Calculated properties

Calculations on the (100) surface of Ga5N2P2As (Imm2) (7.3 Å film) with HISS yield an electron affinity of 3.73 eV.

Calculations on a (100) surface slab of EuZnSbF (about 8 Å thick, with As for the outermost Sb) with r2SCAN yield an electron affinity of 2.20 eV.

With PBEsol, we obtain for Ti-site Lu in TiN (1 in 16) a density of states within about 0.4 eV of the Fermi level of 0.383 states/eV per atom.

With PBEsol, we obtain for As-site Ga (9-fold site) in HfMoAs (P31m) (1 in 9) a density of states within about 0.4 eV of the Fermi level of 0.580 states/eV per atom.

With r2SCAN, we obtain for neutral antisite Al on the Mo sublattice in Ti4MoAl3 (P4/mmm) (32-atom cell, from the pure elements) a formation energy of 0.23 eV.

With r2SCAN, we obtain for the (11-20) surface of Sr2AuN (R-3m) (7.6 Å film) a surface energy of 0.73 J/m2.

Calculations on Ti2MoCo3Si3 (Amm2) with PET-OMat-S (machine-learned potential) yield a formation energy of -0.68 eV/atom.

With SOGGA, we obtain for a sheet of PbZnSeTe (P3m1) (1 layer) (remark: doubtful: it includes the strain energy of another functional's geometry) a formation energy of -0.17 eV/atom.

Calculations on Y2Mn3FeGe4 (C222) with PBEsol yield a magnetic moment of 0.74 μB/atom.

Calculations on Mg6InGa5 (C2/m) with LDA (remark: doubtful: it includes the strain energy of another functional's geometry) yield a formation energy of -0.14 eV/atom.

With HSE06, we obtain for Li-site Ag in LiLa2FeO6 (R-3) (1 in 4) (remark: not the ground state; doubtful) a calculated widest gap near the Fermi level of 0.568 eV.

Calculations on the (11-20) surface of BaSrPdAl (R3m) (4.4 Å film) with HSE03 yield a calculated band gap of 0.00 eV.

Calculations on Sc2Ga3AlN6 (C2/m) with HSE06 yield a calculated widest gap near the Fermi level of 2.931 eV and a calculated gap between filled and empty levels of 2.931 eV.

With HSEsol, we obtain for Y-site Cd (next to 1 Sn and 5 Te) in Y4SnTe4 (C2/m) (4.17% Cd) a density of states within about 0.4 eV of the Fermi level of 0.114 states/eV per atom.

With BEEF-vdW, we obtain for Sb-site W (site 1 of 2) in Y6Bi2Sb3Te (P-1) (1 in 9) (remark: doubtful: it includes the strain energy of another functional's geometry) a substitution energy of 6.18 eV.

Calculations on Re substituting for Zn in ZnMoO4 (P2/c) (1 in 4) with DSH (remark: doubtful) yield a calculated widest gap near the Fermi level of 1.816 eV. In the lab, undoped ZnMoO4 (wolframite, P2/c) shows a band gap of 3.22 eV.

With PET-MAD-S 1.6 (machine-learned potential), we obtain for a neutral vacant Ru site (site 2 of 3) in Ta2Ru5Al3 (P-1) (30-atom cell, from the pure elements) a formation energy of 2.60 eV.

Calculations on La2Ru2Ga2C (C2/m) with MACE-MPA-0 (machine-learned potential) yield a formation energy of -0.55 eV/atom.

Calculations on a neutral Al vacancy (site 1 of 3) in Sr2Zn3Al4Si (P-4m2) (30-atom cell) with HISS yield a density of states within about 0.4 eV of the Fermi level of 0.299 states/eV per atom.

Calculations on a neutral Zr interstitial in Zr2N2O (I4/mmm) (25-atom cell, from the pure elements) with r2SCAN+D3(BJ)-ATM (remark: doubtful: it includes the strain energy of another functional's geometry) yield a formation energy of 1.78 eV.

With r2SCAN, we obtain for Ti2TaGe2 (P4/mbm) a formation energy of -0.65 eV/atom.

Calculations on the (010) surface of ordered Hg0.5Zn0.5S0.75Se0.25 (Cm) (4.0 Å film) with HSE06 yield a surface energy of 0.19 J/m2.

With rVV10, we obtain for a free-standing 2D crystal of NpO2F2 (R-3m) (2 layers) a cleavage energy of 0.25 J/m2.

With HSE06, we obtain for the (100) surface of KNaGdTaO5 (P4/nmm) (11.3 Å film) a calculated band gap of 4.01 eV.